Calculated properties

When a polar o-phase (Pca21) ZrO2 (001) film with 6 layers of metal ions and vacuum on both sides (polar axis c, 1×2 cell, with 2 × (OH⁻ added on the positive face and H⁺ added on the negative face), doped with 1 Sr for Zr and 1 O vacancy per 53 Å² cell, dopants in the outermost cation layer at the polarization's positive face) is calculated with r2SCAN+rVV10 (remark: not checked against measurements; sensitive to the arrangement of H), the vacuum-level step change ΔΔE_vac (doped minus undoped, positive minus negative side of the polarisation) is 0.57 eV. We ran transition-state theory on r2SCAN+rVV10 on the reaction C2H2N3* + H2O → triazole + OH* at a full inhibitor layer of 1,2,4-triazole (bound by triazole + OH* → C2H2N3* + H2O; 3.4 per nm²) on a-SiO2 (4.1 OH/nm²) (1.45 nm² cell, gas at 10 Pa) (remark: this method missed its lab check on layers' densities and losses; one patch of a glass that a learned potential made; the loss may only thin the layer; the slab has a lower form) and found that its log10 of net reaction events per site per second at 150 °C, disregarding competing reactions is 4.7, its log10 of net reaction events per site per second at 250 °C, disregarding competing reactions is 4.2, its log10 of net reaction events per site per second at 350 °C, disregarding competing reactions is 3.7 and its log10 of net reaction events per site per second at 450 °C, disregarding competing reactions is 3.3. When the gas-phase dissociative electron attachment e⁻ + BH2(tBu) → BH2⁻ + tBu is calculated with B2GP-PLYP-D3(BJ)//ωB97X-D3(BJ) (remark: not checked against measurements; a ground state's spin is unsure), the 0 K thermochemical limit for the reaction is 3.83 eV. We ran harmonic transition-state theory on rev-vdW-DF2 on the surface reaction Ti(NH)F4* + H* ⟶ Ti(NH)F3* + HF* on the N/Ti-terminated TiN(100) slab (remark: this method missed its lab check on barriers; a reactant or product has no intact minimum) and found that its base-10 logarithm of the per-site forward rate constant in s⁻¹ at 200 °C and unit coverages is -2.0, its base-10 logarithm of the per-site forward rate constant in s⁻¹ at 300 °C and unit coverages is 0.7 and its base-10 logarithm of the per-site forward rate constant in s⁻¹ at 400 °C and unit coverages is 2.5. When palladium in an interstitial position in aluminum arsenide AlAs is calculated with DD-RSH-CAM (remark: a lower state may be missing; this method missed its lab check on levels), the zero-phonon transition energy for electron capture by the q = +1 defect is 1.85 eV, the reorganisation energy λ for electron capture by a centre of charge +1 is 0.25 eV, the photoluminescence peak energy for radiative recombination of a conduction-band electron with the defect in charge state +1 is 1.61 eV and the photoluminescence linewidth at 300 K for recombination of a conduction-band electron with the defect in charge state +1 is 0.28 eV. When lithium on the silicon site in orthorhombic titanium silicide TiSi2 (Fddd) (rich limits set by the pure elements or spontaneous vacancies, ignoring other compounds) is calculated with PBEsol on r2SCAN geometries (remark: not checked against measurements), the Li impurity formation energy in the Ti-rich limit, referenced to bulk Li is 0.83 eV and the Li impurity formation energy in the Si-rich limit, referenced to bulk Li is 1.84 eV. We ran RPBE//r2SCAN+rVV10 on the etch step *Hf + *OH + HF(g) → *Hf-F + H2O(g) (HF turning OH into H2O; once the site has reacted with 1 HF) on amorphous HfO2 with an unpassivated surface (1.19 nm² cell) (remark: not checked against measurements; one patch of a glass that a learned potential made) and found that its Ea from the adsorbed state is 0.17 eV, its apparent activation barrier relative to the separated reactants is 0.03 eV, its reverse activation energy from the adsorbed products is 0.30 eV and its overall barrier height with desorption, max(Ej − Ei) for state j after state i is 0.17 eV. We ran HSE06 on r2SCAN geometries on an O atom (bonded to 3 In and 1 Zn; to 1 In and 2 Zn without the defect; 2.63 Å from the defect) at interstitial H (charge -1; as H on metal; nearest metals Zn at 1.6 Å, Zn at 1.7 Å, In at 3.0 Å, Zn at 3.3 Å and In at 3.4 Å) in amorphous indium-zinc oxide (2:1 In:Zn) (remark: such values missed their lab check; a learned potential made the glass; usually not the lowest form at this charge; the sign means little, as η is near 1) and found that its C_Q(¹⁷O) is 2.27 MHz. We ran transition-state theory on r2SCAN-D4//PBE0-D3(BJ) on the gas-phase reaction MgCp2 + H2O → MgCp(OH) + CpH (remark: not checked against measurements; the saddle lies below the separated products; the barrier from the reactants' complex may be much higher) and found that its base-10 logarithm of the per-molecule reaction rate in s⁻¹ at 200 °C and p(co-reactant) = 100 Pa is 2.2, its base-10 logarithm of the per-molecule reaction rate in s⁻¹ at 300 °C and p(co-reactant) = 100 Pa is 2.4 and its base-10 logarithm of the per-molecule reaction rate in s⁻¹ at 400 °C and p(co-reactant) = 100 Pa is 2.6. We ran PBE0-D3(BJ)//ωB97X-D3(BJ) on gaseous GaH2(NHtBu) (name: (tert-butylamido)dihydridogallium) and found that its vertical ionization energy is 8.49 eV. We ran RPBE ΔSCF on r2SCAN+rVV10 geometries on a surface Mo atom (bonded to 2 O and 10 Mo, and to Cl of the adsorbate; 1.0 Å below the adsorbate-free surface's top heavy atom) beside reacted AlCl3 (split into AlCl2 (on O) and Cl (on Mo)) on Mo(110) with one threefold-site O atom per two top-layer Mo atoms (2×1 periodicity) (coverage 0.89 per nm²) (remark: its lab check passed, but had no case like this; other products may be lower) and found that its EB(Mo 3d5/2) (EF = 0, calibrated to one experimental line) is 228.32 eV and its Mo 3d5/2 core-level shift with respect to the substrate line is 0.42 eV. We ran r2SCAN+rVV10 on a polar o-phase (Pca21) Hf0.5Zr0.5O2 (111) film with 5 layers of metal ions and vacuum on both sides (polar axis c, Hf and Zr in alternate planes, at +1.5% biaxial strain, with 1 × (OH⁻ added on the positive face and H⁺ added on the negative face) per 47 Å² cell) (remark: not checked against measurements) and found that its mean bond length of oxygen with 2 cation neighbours on the negatively polarised face is 2.01 Å, its mean atoms-in-molecules (AIM) charge per O atom bonded to 2 cations at the negative (P−) polar face is -1.28 e, its mean bond length of oxygen with 3 cation neighbours on the negatively polarised face is 2.17 Å, its mean atoms-in-molecules (AIM) charge per O atom bonded to 3 cations at the negative (P−) polar face is -1.34 e, its mean bond length of oxygen with 4 cation neighbours on the negatively polarised face is 2.20 Å and its mean atoms-in-molecules (AIM) charge per O atom bonded to 4 cations at the negative (P−) polar face is -1.33 e. When Co on Si's site in Ti3SiC2 (P63/mmc) is calculated with optB86b-vdW on r2SCAN geometries (remark: not checked against measurements), the solution energy of Co relative to bulk Co and bulk Si is 1.39 eV. When Co/Si-terminated CoSi(100) with one Co atom 4.3 Å below the surface replaced by S (S relaxes off the site) is calculated with BEEF-vdW on rescaled rev-vdW-DF2 geometries (remark: the same calculation in rev-vdW-DF2 missed its lab check on pure metals; the clean slab may be magnetic), the substitution energy E_sub with μ_S = E(H2S) − E(H2) in the gas phase and μ_Co from FM bulk Co is 4.60 eV. We ran rev-vdW-DF2 on CH3CCH adsorbed on Si-terminated Mo5Si3(110) and found that its change in zero-point energy upon adsorption is 0.09 eV, its q_Bader(ads) is -1.49 e, its adsorption-induced work function change at a coverage of one adsorbate per 1.01 nm² is -0.50 eV and its largest harmonic frequency of the adsorbed species is 3019 cm⁻¹. We ran RPBE on NiSi (MnP-type), (110) twin boundary, Cu on Ni site (one solute atom per 0.68 nm²) (remark: not checked against measurements) and found that its solute segregation energy to the energetically preferred site from a substitutional site in bulk NiSi (negative if bound) is -0.26 eV. We ran scalar-relativistic r2SCAN on an isolated pair of neutral Rh and I atoms (lowest electronic state found, head-on collision, by centre-of-mass energy) (remark: not checked against measurements) and found that its r_min(E = 1 eV) is 1.928 Å, its r_min(E = 3 eV) is 1.849 Å, its r_min(E = 10 eV) is 1.688 Å, its r_min(E = 30 eV) is 1.483 Å, its r_min(E = 100 eV) is 1.224 Å and its r_min(E = 300 eV) is 0.975 Å. We ran ωB97M-V//r2SCAN+rVV10 on AlMe3 adsorbed on fluorinated bixbyite Y2O3(111), with 3.1 bridging F per nm² (coverage 0.52 per nm², intact) (remark: not checked against measurements; counts from the monomer, though the vapour can be largely dimers) and found that its energy of adsorption, negative when adsorption is favorable is -2.57 eV. We ran LAK on r2SCAN geometries on an O atom (bonded to 1 In, 1 Ga and 2 Zn; 3.50 Å from the defect) at interstitial H (charge +1; as a hydroxyl; nearest metals Ga at 2.7 Å, In at 2.8 Å, In at 2.8 Å, In at 2.8 Å and Zn at 2.9 Å) in In-Ga-Zn oxide (amorphous, 3:1:2 metal atomic ratio) (remark: such values missed their lab check; a learned potential made the glass; includes a lasting rearrangement of the glass; the sign means little, as η is near 1) and found that its C_Q(¹⁷O) is -2.28 MHz. We ran rev-vdW-DF2 on Pt in place of one Si atom 4.5 Å below the Si-terminated hexagonal MoSi2(10-11) surface and found that its Δz of Pt from the topmost clean-surface atoms (positive outward) is -4.52 Å, its Δr(Pt) relative to the lattice site is 0.05 Å, its Pt–Si nearest-neighbour distance is 2.50 Å, its Pt–Mo nearest-neighbour distance is 2.68 Å, its Bader effective charge of Pt is -1.21 e and its largest atomic displacement in the host lattice is 0.19 Å. We ran B3LYP-D4/C-PCM on the first-formed intermediate in the aqueous reaction of H3PO4 with the GaP model cluster GaCl2(H2O)-PH2 that cleaves the gallium–phosphorus bond (3 further explicit waters, etchant at 1 mol/L, a path on which the metal first binds the new group; at this point: with the bond whole and a new group other than water on the metal) and found that its interatomic distance r(Ga-P) for the bond to the departing group is 2.331 Å. When a Si atom (in C3H7Cl2Si; bonded to C and 2 Cl, and to Si of the surface) of the adsorbed product of the step Si-H* + Si(nPr)Cl3 → Si-Si(nPr)Cl2* + HCl on Si(100)-(2×1), with one H on each dimer atom (coverage 0.85 per nm²) is calculated with r2SCAN on r2SCAN+rVV10 geometries (remark: the product may have lower forms), the ground-state QTAIM charge of Si is 1.96 e, the Q_Bader of Si (final state, incl. core-hole charge) is 1.11 e and the Bader electrons gained by the adsorbate upon core-hole creation (overestimates the charge transfer) is 0.69. We ran r2SCAN+rVV10 on an In atom (in C2H6In; bonded to 2 C, and to 2 O of the surface) of the adsorbed product of the step O-H* + InMe3 → O-InMe2* + CH4 on hydroxylated anatase TiO2(001), with 4.7 terminal OH per nm² (coverage 0.78 per nm²) (remark: the real surface's full reconstruction is left out; the product may have lower forms) and found that its bond length d(In-C) is 2.14 Å, its shortest In–O bond length to the surface is 2.22 Å, its longest In–O bond length to the surface is 2.29 Å and its vertical offset Δz from the highest non-H atom of the pre-adsorption surface is 1.5 Å. When an O atom (bonded to 3 In and 1 Zn at 2.12 to 2.22 Å) in amorphous InGaZnO4 of low density (5.53 g/cm³) (defect-free, quenched sample 3) is calculated with HSE06 on r2SCAN geometries (remark: such values missed their lab check; a learned potential made the glass), the C_Q(¹⁷O) is -2.10 MHz.